Calculated properties

When Co1 Cs2 F1 S2 in #164 (uniaxially strained by +1.5% along [0001]) is calculated with PBEsol (remark: doubtful), the average ε∞ is 9.312 and the directionally averaged long-wavelength refractive index is 3.052.
We ran optB88-vdW on Al1 S1 Si1 in #166 and found that its calculated smallest direct gap is 1.413 eV.
When InB5Sb6 in P3m1 is calculated with PBEsol, the calculated VBM–CBM gap is 0.00 eV.
We ran PBEsol on Al4 As2 P1 Sb1 in #160 and found that its hole effective mass (harmonic mean over directions) is 0.264 m₀, its Voigt–Reuss–Hill shear modulus is 37.30 GPa, its E_Hill is 94.80 GPa, its c11 is 125.2 GPa and its c12 is 43.30 GPa.
When CaAgMgSi2 in I-4m2 is calculated with MACE-MPA-0 (machine-learned potential), the B0 is 64 GPa.
We ran PET-OMAD-S+D3(BJ) (machine-learned potential) on In2 P2 S2 Se5 Te1 in #1 and found that its Voigt–Reuss–Hill shear modulus is 13.68 GPa, its E_Hill is 35.36 GPa, its largest normal-mode wavenumber at the simulation cell's Brillouin-zone center is 519.2 cm⁻¹, its ΔE_mix vs. P1 InPSSe3 and P1 InPSTe3 is 7.289 meV atom⁻¹, its Hill-averaged Poisson ratio is 0.292 and its longitudinal sound velocity vl (polycrystalline) is 3.099 km/s.
When PtPbBiO6 in P312 (-1.2% biaxial strain in the (0001) plane) is calculated with vdW-DF3-opt2, the calculated VBM–CBM gap is 0.00 eV.
When F1 Sc1 Se1 in #194 is calculated with PET-MAD-S 1.6 (machine-learned potential), the V/N is 15.9 Å³ per atom.